splitting of chemisorbed CH3CH2CH3 into adsorbed CH3CH2CH2 and a hydrogen adatom on Si-terminated TaSi2(10-12) by RPBE//rev-vdW-DF2 (remark: not checked against measurements) -> ΔE of reaction with adsorbates at infinite separation 0.16 eV
H-transfer step from adsorbed NH2 to the Ru(10-11) surface, NH2* → NH* + H* by optB88-vdW//rev-vdW-DF2 (remark: not checked against measurements) -> ΔE of reaction with adsorbates at infinite separation -0.54 eV